Calculations on trigonal intermetallic ReFePt in P3m1 with r²SCAN+SOC (remark: not the ground state) yield a near-Fermi-level density of states (DOS, window half-width ≈ 0.2 eV) of 1.030 states/eV per atom, a highest spin magnetic moment among all atomic sites of 2.614 μ_B and a maximum magnitude of the site-projected orbital moment of 0.062 μ_B.
With AK13, we obtain for Ag2ZnSnS4 in Pc an electron effective mass m* of 0.34 m_e.
Calculations on Sc3NiIn2 in P4/mmm with DFT-r2SCAN yield an E<sub>form</sub> of -0.5 eV per atom.
Calculations on rhombohedral CrGeS<sub>2</sub> in R-3m with DFT-PBEsol (remark: not the ground state) yield an aggregate compressional wave velocity V<sub>P</sub> of 4.679 km/s, a shear sound speed (polycrystalline) of 2.144 km/s and a Debye temperature from elastic constants of 271.6 K.
Calculations on trigonal lanthanum zirconium tantalum oxide (LaZrTaO<sub>6</sub>) in P-31c with DFT-r2SCAN yield a computed direct gap E<sub>g</sub>,dir of 4.849 eV.
With PET-OMAD-S (machine-learned potential), we obtain for hexagonal calcium gold arsenide (CaAuAs) in P6<sub>3</sub>mc a lowest zone-centre optic mode frequency (negative when imaginary) of 29.13 1/cm.
Calculations on tetragonal intermetallic Fe<sub>3</sub>CoMn<sub>2</sub> in P4/mmm with MACE-MPA-0 (machine-learned potential) yield an incompressibility of 116 GPa.
Calculations on rhombohedral lutetium cobalt hydride (LuCoH<sub>6</sub>) in R-3m (on the lattice of LaCoH6) with DFT-PBEsol yield a lowest zone-centre optic mode frequency (negative when imaginary) of -66.65 1/cm, a mean electronic dielectric constant ε<sub>∞</sub> of 8.590, a zero-frequency electronic refractive index (directional average) of 2.931 and a birefringence (n<sub>e</sub> − n<sub>o</sub>) of 0.185.
Calculations on orthorhombic niobium molybdenum silicide (NbMo<sub>2</sub>Si<sub>6</sub>) in C222 with PET-OMat-S (machine-learned potential) yield an incompressibility of 194 GPa.
Calculations on monoclinic intermetallic CrMoAu<sub>10</sub> in C2/m with DFT-HSE06 yield a computed electronic band gap of 0.0 eV.
With SevenNet-l3i5+D3(BJ) (machine-learned potential), we obtain for monoclinic Br<sub>6</sub>F<sub>3</sub>LuY<sub>2</sub> in C2/m an E<sub>form</sub> of -2.8 eV per atom.
Calculations on cubic intermetallic Ta<sub>6</sub>RuCo in Pm-3 with PET-OMat-S (machine-learned potential) yield a lowest zone-centre optic mode frequency (negative when imaginary) of 88.74 1/cm.